{"formula": "RuCu2Zn5", "sg": "I4/mmm", "xc": "r²SCAN, from the optical spectrum", "Drude plasma energy ħω_p [eV]": 5.12}